Computed values

When VS2O8 (R3) is calculated with PBE, the largest local magnetic moment (spin contribution) is 1.035 μ_B.